Computed values

rhombohedral KNbO3 (R3m), +1.5% uniaxial strain along [1-100]
functional: HSEsol
computed E<sub>gap</sub>: 3.3 eV